DFT results

## Sr2HfTiO6 [P4/mmm], +1.5% uniaxial strain along [100]
DFT (PBEsol) results
length of lattice vector c: 4.009 Å
ρ: 6.416 g/cm³
avg. NN distance rNN: 2.138 Å
d_min(Hf–first shell): 2.005 Å
longest Hf–neighbour distance in the first coordination sphere: 2.056 Å
mean transverse normal strain: -0.375 %

## NbSeTe [#187], +2.25% shear deformation between [11-20] and [0001]
PBE+D3(BJ) results
avg. NN distance rNN: 2.691 Å
d_min(Nb–first shell): 2.605 Å
longest Nb–neighbour distance in the first coordination sphere: 2.782 Å

## SnCuAg₂ [#6], +0.8% uniaxial deformation along [010]
rev-vdW-DF2 results
computed band-gap energy: 0.00 eV

## GaAlSb2 [Cm]
PET-MAD-S 1.6 (machine-learned potential) results
V/N: 29.2 Å^3/atom

## Ru₂TaTi [#123]
MACE-MPA-0 (machine-learned potential) results
V/N: 15.2 Å^3/atom

## Sn₃Sb₅ [#99]
PET-MAD-S 1.6 (machine-learned potential) results
lowest zone-centre optic mode frequency (negative when imaginary): 48.17 cm^-1

## hexagonal-diamond Ge
GFN1-xTB (tight binding) results
lowest zone-centre optic mode frequency (negative when imaginary): 48.37 cm^-1

## ordered Al₂Se₁.₅Te₁.₅ [#10], biaxially strained by -0.75% in the (001) plane
PBE+D3(BJ) results
V/N: 23.6 Å^3/atom